## La,Al-codoped m-ZrO$_{2}$ (P21/c), 3.12% La and 3.12% Al per cation site, compensating V_O on 1.56% of O sites, stress-free, one quasi-random Zr30LaAlO63 cell
r2SCAN+rVV10 results
ECN of O: 3.4
average first-shell bond length of O: 2.135 angstrom

## monoclinic P21/c Hf$_{0.5}$Zr$_{0.5}$O$_{2}$ with 18.8% cation-site Dy doping and 4.69% of O sites vacant for charge compensation, stress-free, one quasi-random Hf13Zr13Dy6O61 cell
r2SCAN+rVV10 results
ECN of O: 3.3
average first-shell bond length of O: 2.145 angstrom

## Yb-doped antipolar orthorhombic Pbca Hf$_{0.5}$Zr$_{0.5}$O$_{2}$ with 12.5% Yb on the cation sites and 3.12% charge-compensating O vacancies on the O sites, stress-free, one quasi-random Hf14Zr14Yb4O62 cell
r2SCAN+rVV10 results
ECN of O: 3.4
average first-shell bond length of O: 2.142 angstrom

## rock salt Al$_{0.67}$Sc$_{0.33}$N whose anion sites are 12.5% O and whose cation sites are 4.17% vacant, the vacancies compensating the O, stress-free, one quasi-random Al30Sc16N42O6 cell
r2SCAN+rVV10 results
ECN of O: 4.2
average first-shell bond length of O: 2.036 angstrom

## monoclinic (P21/c) Hf0.5Zr0.5O2 with La on 12.5% of the cation sites and F on 6.25% of the anion sites, stress-free, one quasi-random Hf14Zr14La4O60F4 cell
r2SCAN+rVV10 results
ECN of O: 3.3
average first-shell bond length of O: 2.149 angstrom
ECN of F: 2.6
average first-shell bond length of F: 2.258 angstrom

## zinc blende Zn$_{0.67}$Mg$_{0.33}$O doped with Y on 8.33% of cation sites, charge-compensated by cation vacancies on 4.17% of cation sites, stress-free, one quasi-random Zn26Mg16Y4O48 cell
r2SCAN+rVV10 results
ECN of O: 3.7
average first-shell bond length of O: 1.979 angstrom

## oxygen-doped wurtzite Ga$_{0.75}$Sc$_{0.25}$N (6.25% of the anion sites) with 2.08% compensating cation vacancies, stress-free, one quasi-random Ga35Sc12N45O3 cell
r2SCAN+rVV10 results
ECN of O: 3.0
average first-shell bond length of O: 1.935 angstrom

## antipolar orthorhombic ZrO$_{2}$ (Pbca) with 12.5 cat.% Gd, 6.25 cat.% Ce and charge-compensating oxygen vacancies (3.12% of O sites), stress-free, one quasi-random Zr26Gd4Ce2O62 cell
r2SCAN+rVV10 results
remark: the antipolar phase is strongly distorted
ECN of O: 3.4
average first-shell bond length of O: 2.170 angstrom

## non-polar orthorhombic (Pbcn) HfO2 with In on 12.5% of the cation sites and Ta on 12.5% of the cation sites, stress-free, one quasi-random Hf24In4Ta4O64 cell
r2SCAN+rVV10 results
ECN of O: 2.8
average first-shell bond length of O: 2.070 angstrom

## yttrium-doped tetragonal Hf$_{0.5}$Zr$_{0.5}$O$_{2}$ (space group P42/nmc) with Y on 6.25% of its cation sites and compensating vacancies on 1.56% of its O sites, clamped to the polar phase's (111) plane at +3% biaxial strain, in its own lowest orientation, one quasi-random Hf15Zr15Y2O63 cell
r2SCAN+rVV10 results
remark: the tetragonal cell is distorted, and is tetragonal only on average
ECN of O: 3.3
average first-shell bond length of O: 2.146 angstrom

## antipolar orthorhombic (Pbca) Hf0.5Zr0.5O2 with Sc on 6.25% of the cation sites and compensating vacancies on 1.56% of the O sites, clamped to the polar phase's (001) plane at -2% biaxial strain, in its own lowest orientation, one quasi-random Hf15Zr15Sc2O63 cell
r2SCAN+rVV10 results
ECN of O: 3.4
average first-shell bond length of O: 2.135 angstrom

## lanthanum and niobium co-doped tetragonal-phase ZrO$_{2}$ (P42/nmc), at 6.25% and 6.25% of cation sites, respectively, clamped to the polar phase's (001) plane at 0% biaxial strain, in its own lowest orientation, one quasi-random Zr28La2Nb2O64 cell
r2SCAN+rVV10 results
ECN of O: 3.0
average first-shell bond length of O: 2.137 angstrom

## rock salt ZnO with Li on 8.33% of the cation sites and In on 8.33% of the cation sites, stress-free, one quasi-random Zn40Li4In4O48 cell
r2SCAN+rVV10 results
ECN of O: 5.9
average first-shell bond length of O: 2.135 angstrom

## Pca21-phase ZrO$_{2}$ doped with 6.25% Al and 3.12% Ge (cation-site basis) and containing 1.56% compensating O vacancies (O-site basis), stress-free, one quasi-random Zr29Al2GeO63 cell
r2SCAN+rVV10 results
remark: the polar phase is strongly distorted
ECN of O: 3.1
average first-shell bond length of O: 2.103 angstrom

## indium-doped tetragonal Hf$_{0.5}$Zr$_{0.5}$O$_{2}$ (space group P42/nmc) with In on 12.5% of its cation sites and compensating vacancies on 3.12% of its O sites, stress-free, one quasi-random Hf14Zr14In4O62 cell
r2SCAN+rVV10 results
ECN of O: 3.4
average first-shell bond length of O: 2.150 angstrom

## gallium and niobium co-doped tetragonal-phase ZrO$_{2}$ (P42/nmc), at 3.12% and 3.12% of cation sites, respectively, stress-free, one quasi-random Zr30GaNbO64 cell
r2SCAN+rVV10 results
ECN of O: 3.2
average first-shell bond length of O: 2.133 angstrom

## Co-doped antipolar orthorhombic Pbca Hf$_{0.5}$Zr$_{0.5}$O$_{2}$ with 9.38% Co on the cation sites and 4.69% charge-compensating O vacancies on the O sites, stress-free, one quasi-random Zr15Hf14Co3O61 cell
r2SCAN+rVV10 results
ECN of O: 3.4
average first-shell bond length of O: 2.129 angstrom

## yttrium and vanadium co-doped tetragonal-phase ZrO$_{2}$ (P42/nmc), at 9.38% and 9.38% of cation sites, respectively, stress-free, one quasi-random Zr26Y3V3O64 cell
r2SCAN+rVV10 results
ECN of O: 2.9
average first-shell bond length of O: 2.072 angstrom

## Y/F co-substituted tetragonal Hf$_{0.5}$Zr$_{0.5}$O$_{2}$ of space group P42/nmc, with Y on 6.25% of cation sites and F on 3.12% of anion sites, stress-free, one quasi-random Hf15Zr15Y2O62F2 cell
r2SCAN+rVV10 results
ECN of O: 3.3
average first-shell bond length of O: 2.151 angstrom
ECN of F: 2.6
average first-shell bond length of F: 2.187 angstrom

## monoclinic (P21/c) HfO2 with Y on 12.5% of the cation sites, Ge on 6.25% of the cation sites and compensating vacancies on 3.12% of the O sites, stress-free, one quasi-random Hf26Y4Ge2O62 cell
r2SCAN+rVV10 results
ECN of O: 3.2
average first-shell bond length of O: 2.107 angstrom

## polar orthorhombic (Pca21) ZrO2 with Al on 6.25% of the cation sites, Ce on 3.12% of the cation sites and compensating vacancies on 1.56% of the O sites, stress-free, one quasi-random Zr29Al2CeO63 cell
r2SCAN+rVV10 results
ECN of O: 3.3
average first-shell bond length of O: 2.126 angstrom

## polar orthorhombic (Pca21) ZrO2 with Y on 6.25% of the cation sites and Ta on 6.25% of the cation sites, (001) film at 0% biaxial strain, one quasi-random Zr28Y2Ta2O64 cell
r2SCAN+rVV10 results
ECN of O: 3.4
average first-shell bond length of O: 2.141 angstrom

## monoclinic (P21/c) Hf0.5Zr0.5O2 with Si on 6.25% of the cation sites, clamped to the polar phase's (111) plane at -2% biaxial strain, in its own lowest orientation, one quasi-random Hf15Zr15Si2O64 cell
r2SCAN+rVV10 results
remark: the monoclinic phase is strongly distorted
ECN of O: 3.0
average first-shell bond length of O: 2.070 angstrom

## rocksalt (RS) AlN supercell with substitutional doping of 2.08 Mg per 100 cations and 2.08 O per 100 anions, stress-free, one quasi-random Al47MgN47O cell
r2SCAN+rVV10 results
ECN of O: 5.9
average first-shell bond length of O: 2.070 angstrom

## polar orthorhombic Hf$_{0.5}$Zr$_{0.5}$O$_{2}$ (space group 29) with cation-site Ca at 3.12% and compensating O vacancies on 1.56% of the O sublattice, (111) film at -3% biaxial strain, one quasi-random Zr16Hf15CaO63 cell
r2SCAN+rVV10 results
ECN of O: 3.4
average first-shell bond length of O: 2.116 angstrom

## polar orthorhombic (Pca21) Hf0.5Zr0.5O2 with Ce on 6.25% of the cation sites, clamped to the polar phase's (001) plane at -2% biaxial strain, in its own lowest orientation, one quasi-random Hf15Zr15Ce2O64 cell
r2SCAN+rVV10 results
ECN of O: 3.4
average first-shell bond length of O: 2.143 angstrom

## monoclinic HfO$_{2}$, space group P21/c, with Sc on 6.25% and Nb on 6.25% of cation sites, stress-free, one quasi-random Hf28Sc2Nb2O64 cell
r2SCAN+rVV10 results
ECN of O: 3.4
average first-shell bond length of O: 2.120 angstrom

## polar orthorhombic Hf$_{0.5}$Zr$_{0.5}$O$_{2}$ (space group 29) with cation-site Ba at 3.12% and compensating O vacancies on 1.56% of the O sublattice, (001) film at -3% biaxial strain, one quasi-random Zr16Hf15BaO63 cell
r2SCAN+rVV10 results
ECN of O: 3.3
average first-shell bond length of O: 2.112 angstrom

## titanium-doped tetragonal-phase Hf$_{0.5}$Zr$_{0.5}$O$_{2}$ (P42/nmc), doping level 6.25% of cation sites, clamped to the polar phase's (001) plane at -1% biaxial strain, in its own lowest orientation, one quasi-random Hf15Zr15Ti2O64 cell
r2SCAN+rVV10 results
ECN of O: 3.2
average first-shell bond length of O: 2.113 angstrom

## ytterbium-doped tetragonal Hf$_{0.5}$Zr$_{0.5}$O$_{2}$ (space group P42/nmc) with Yb on 6.25% of its cation sites and compensating vacancies on 1.56% of its O sites, stress-free, one quasi-random Hf15Zr15Yb2O63 cell
r2SCAN+rVV10 results
ECN of O: 3.4
average first-shell bond length of O: 2.157 angstrom

## monoclinic HfO$_{2}$, space group P21/c, with Sc on 6.25% and Ta on 6.25% of cation sites, stress-free, one quasi-random Hf28Sc2Ta2O64 cell
r2SCAN+rVV10 results
ECN of O: 3.4
average first-shell bond length of O: 2.120 angstrom

## polar orthorhombic Hf$_{0.5}$Zr$_{0.5}$O$_{2}$ (space group 29) with cation-site Al at 6.25% and compensating O vacancies on 1.56% of the O sublattice, (111) film at -1% biaxial strain, one quasi-random Hf15Zr15Al2O63 cell
r2SCAN+rVV10 results
ECN of O: 3.3
average first-shell bond length of O: 2.107 angstrom